When Tl2NiI6 [C2/m] is calculated with r2SCAN+U+rVV10, the formation energy per atom is -0.31 eV atom⁻¹. When LaCoSi [P21/c] is calculated with r2SCAN, the formation energy per atom is -0.60 eV atom⁻¹. We ran r2SCAN on PbGdF5 [C2/c] and found that its formation energy per atom is -3.61 eV atom⁻¹. When Ni9In2Sb [P4/mmm] is calculated with r2SCAN, the formation energy per atom is -0.07 eV atom⁻¹. We ran r2SCAN+rVV10 on C11H18INO6 [P21] and found that its formation energy per atom is -0.40 eV atom⁻¹. We ran r2SCAN on Rb3DyTa2O8 [P-3m1] and found that its formation energy per atom is -2.90 eV atom⁻¹. When Ce2Ni3Os [R-3m] is calculated with r2SCAN, the formation energy per atom is -0.32 eV atom⁻¹. We ran r2SCAN on Sc4AgZn3 [P4/mmm] and found that its formation energy per atom is -0.37 eV atom⁻¹. We ran r2SCAN on TiMoAs4 [Cm] and found that its formation energy per atom is -0.50 eV atom⁻¹. We ran r2SCAN on TaNiPd2 [Pmmn] and found that its formation energy per atom is -0.39 eV atom⁻¹. We ran r2SCAN+rVV10 on CsTe2F9 [P-1] and found that its formation energy per atom is -2.48 eV atom⁻¹. When UCl2F2 [C2/m] is calculated with r2SCAN+rVV10, the formation energy per atom is -3.05 eV atom⁻¹.